Calculated properties

Within HSE06 hybrid DFT, S$_{C}$ in 4H-SiC (on the hexagonal site of C, net spin 0 μB at charge +2 and 1 μB at charge +1) is found to have a mass-weighted displacement ΔQ between the charge states (+2/+1) of 1.26 amu^½ Å and a largest displacement of an atom between the charge states (+2/+1) of 0.20 Å.

Within HSE06 hybrid DFT, a vacancy of N in wurtzite AlN (P63mc) (net spin 0 μB at charge +3 and 1 μB at charge +2) is found to have a mass-weighted displacement ΔQ between the charge states (+3/+2) of 2.50 amu^½ Å and a largest displacement of an atom between the charge states (+3/+2) of 0.24 Å.

The V$_{Ga}$-V$_{N}$ associate in wurtzite GaN (net spin 1 μB at charge -1 and 0 μB at charge -2) was studied in r2SCAN meta-GGA, where its mass-weighted displacement ΔQ between the charge states (-1/-2) equals 1.44 amu^½ Å and its largest displacement of an atom between the charge states (-1/-2) equals 0.09 Å.

Within HISS, interstitial Au in monoclinic HfO2 (P21/c) (net spin 1 μB at charge +2 and 0 μB at charge +1) (remark: one charge is never the lowest (negative U)) is found to have a mass-weighted displacement ΔQ between the charge states (+2/+1) of 13.64 amu^½ Å and a largest displacement of an atom between the charge states (+2/+1) of 0.90 Å.

Within HISS, O$_{N}$ in BN (F$\bar{4}$3m, No. 216) (net spin 1 μB at charge 0 and 0 μB at charge -1) (remark: one charge is never the lowest (negative U)) is found to have a mass-weighted displacement ΔQ between the charge states (0/-1) of 2.07 amu^½ Å and a largest displacement of an atom between the charge states (0/-1) of 0.55 Å.

Within HSE06 hybrid DFT, Fe$_{i}$ in α-quartz SiO$_2$ (net spin 3 μB at charge -1 and 2 μB at charge -2, in a metastable form at charge -2) is found to have a mass-weighted displacement ΔQ between the charge states (-1/-2) of 11.68 amu^½ Å and a largest displacement of an atom between the charge states (-1/-2) of 0.79 Å.

Within DD-r2SCAN, As on Si's site in beta-Si3N4 (P63/m) (net spin 0 μB at charge -1 and 1 μB at charge -2) (remark: it has rearranged away from the named sites; one charge is never the lowest (negative U)) is found to have a mass-weighted displacement ΔQ between the charge states (-1/-2) of 3.40 amu^½ Å and a largest displacement of an atom between the charge states (-1/-2) of 0.35 Å.

Within DD-r2SCAN, Te$_{Si}$ in diamond cubic Si (Fd$\bar{3}$m, No. 227) (net spin 0 μB at charge +2 and 1 μB at charge +1) is found to have a mass-weighted displacement ΔQ between the charge states (+2/+1) of 0.42 amu^½ Å and a largest displacement of an atom between the charge states (+2/+1) of 0.03 Å.

Interstitial O in InGaZnO4 (P2/m) (with its cations ordered, net spin 1 μB at charge +1 and 0 μB at charge 0) was studied in HSE06 hybrid DFT, where its mass-weighted displacement ΔQ between the charge states (+1/0) equals 3.12 amu^½ Å and its largest displacement of an atom between the charge states (+1/0) equals 0.13 Å.

Within HSE06 hybrid DFT, O$_{i}$ in α-Al$_2$O$_3$ (R$\bar{3}$c, No. 167) (net spin 1 μB at charge +1 and 0 μB at charge 0) is found to have a mass-weighted displacement ΔQ between the charge states (+1/0) of 3.89 amu^½ Å and a largest displacement of an atom between the charge states (+1/0) of 0.54 Å.

interstitial Hf near the interface of monoclinic HfO2(001) on amorphous SiO2 (1.1 Å into the amorphous SiO2 from interface 2, bonded to 5 O at charge +4, bonded to 6 O at charge -2) was studied in HSE06 hybrid DFT (remark: one site in one model; includes a wider rearrangement of the stack; the defect moves or rebonds away from this site; not converged with the cell's size; this method missed its lab check; includes rebonding), where its mass-weighted displacement ΔQ between the charge states (+4/+2) equals 23.1 amu^½ Å.